First-principles data

compound, space group, case, functional, remark, result
GaAlPAs, "Pmm2, no. 25", "Hg_Al, on 1 of 8 sublattice sites", r²SCAN, -, unit-cell parameter a 3.941 Å; unit-cell edge length b 3.958 Å; length of lattice vector c 5.591 Å; average distance from the impurity site to the 4 nearest atoms 2.552 Å; ΔV_atom/V_atom 1.193 %
Hf3CuC, Cmcm, "(110) surface, 12.6 Å film", HSE, -, electron work function 3.13 eV
Sc6GeSe2S3, "C2/m, no. 12", "Lu_Sc (site 2 of 2), on 1 of 18 sublattice sites", HSE, doubtful: it includes the strain energy of another functional's geometry, substitution energy E_sub 0.05 eV
Pb4Sn3S4Se3, "Cm, no. 8", "P_Se (site 1 of 3), on 1 of 9 sublattice sites", LDA, -, computed HOMO-LUMO energy gap ΔE_HL 0.000 eV